[r2SCAN+U+rVV10] CuS2O7(010) surface [C2/c]: specific surface energy = 0.3 J m-2
[r2SCAN] TaNbO5 [Pnma], (201) surface (remark: perhaps lowered by a distortion): specific surface energy = 0.6 J m-2
[r2SCAN] Ca2Ge3O8 [R-3c], (02-21) surface: specific surface energy = 1.0 J m-2
[r2SCAN] Pd5Sb3(33-1) surface [C2/c]: specific surface energy = 0.6 J m-2
[r2SCAN] Mn5Ga2B2(100) surface [Cmce]: specific surface energy = 1.8 J m-2
[r2SCAN] Sc2HfTaRu4(01-12) surface [R-3m]: specific surface energy = 2.7 J m-2
[r2SCAN] LaFe9Si4(110) surface [I4/mcm]: specific surface energy = 1.9 J m-2
[r2SCAN+rVV10] BaSnSeS(210) surface [P2_1/c] (remark: perhaps lowered by a distortion): specific surface energy = 0.4 J m-2
[r2SCAN+rVV10] LiSr4BiTe3(110) surface [Pnma] (remark: perhaps lowered by a distortion): specific surface energy = 0.6 J m-2
[r2SCAN] Hf2TaW3(10-11) surface [R-3m]: specific surface energy = 3.1 J m-2
[r2SCAN] LaNb2O6(40-3) surface [C2/m]: specific surface energy = 0.8 J m-2
[r2SCAN] Ba3Ta6Si4O26(10-12) surface [P-62m]: specific surface energy = 1.5 J m-2
[r2SCAN] LiCa6LaTi8O24(110) surface [Pm]: specific surface energy = 1.3 J m-2
[r2SCAN] In14CrGe6S28 [P-1], (100) surface: specific surface energy = 0.3 J m-2
[r2SCAN] CsBa2AgHg2Te2Se2F2(110) surface [Cm]: specific surface energy = 0.3 J m-2
[r2SCAN+D4] germanium selenide(010) surface [Cmcm]: specific surface energy = 0.1 J m-2
[r2SCAN] Y2MnRh5B2(310) surface [P4/mbm]: specific surface energy = 2.1 J m-2
[r2SCAN] Mg3Pt3Au2B [Pmc21], (121) surface: specific surface energy = 1.2 J m-2
[r2SCAN] BaIn2O4(001) surface [Pnma]: specific surface energy = 1.0 J m-2
[r2SCAN] cristobalite-type phosphorus oxynitride(101) surface [I2_12_12_1] (remark: may be polar): specific surface energy = 2.0 J m-2
[r2SCAN] PdAl2(211) surface [Fm-3m]: specific surface energy = 1.2 J m-2
[r2SCAN] CsRu2Ir2Ga2As2(001) surface [P-4m2]: specific surface energy = 0.3 J m-2
[r2SCAN] Ag23RhSnSb7O32(001) surface [C2] (remark: perhaps lowered by a distortion): specific surface energy = 0.8 J m-2
[r2SCAN+U] NiAl4GeO9(010) surface [Cc]: specific surface energy = 1.9 J m-2
[r2SCAN] TlSe-type thallium indium ditelluride(110) surface (remark: may be polar): specific surface energy = 0.5 J m-2
[r2SCAN] PtCu3Be4(110) surface [Im-3m]: specific surface energy = 1.8 J m-2
[r2SCAN] Ti2TcFe(212) surface [P4/mmm]: specific surface energy = 2.7 J m-2
[r2SCAN] Sr2YAlO5(001) surface [Imma]: specific surface energy = 1.1 J m-2
[r2SCAN] Mo3N2(10-11) surface [P6_3/mmc]: specific surface energy = 2.8 J m-2
[r2SCAN] IrBe4Al(111) surface [F-43m] (remark: may be polar): specific surface energy = 2.3 J m-2
[r2SCAN] CoMnScSbO6 [R3], (01-12) surface (remark: may be polar): specific surface energy = 1.1 J m-2
[r2SCAN] Au7Hg(0001) surface [P-6m2]: specific surface energy = 0.7 J m-2